barium zinc niobate [P3̄m1, No. 164]
functional: r2SCAN meta-GGA
formation energy from the elements: -3.02 eV/atom

neodymium indate perovskite
functional: r2SCAN meta-GGA
formation energy from the elements: -2.77 eV/atom

Ca₃MgSe₄ [Cmmm, No. 65]
functional: r2SCAN meta-GGA
formation energy from the elements: -2.08 eV/atom

V₄Si₂C [Pbam, No. 55]
functional: r2SCAN meta-GGA
formation energy from the elements: -0.58 eV/atom

TbCdGa [P6̄2m, No. 189]
functional: r2SCAN meta-GGA
formation energy from the elements: -0.62 eV/atom

B3 beryllium sulfide
functional: r²SCAN+rVV10
formation energy from the elements: -1.24 eV/atom
experiment: formation enthalpy -56.1 kcal/mol (298 K)

MgIn₂GeN₄ [I4̄2m, No. 121]
functional: HSE06 hybrid DFT
formation energy from the elements: -0.24 eV/atom

pyrochlore Nd₂Pt₂O₇
functional: r2SCAN meta-GGA
formation energy from the elements: -2.12 eV/atom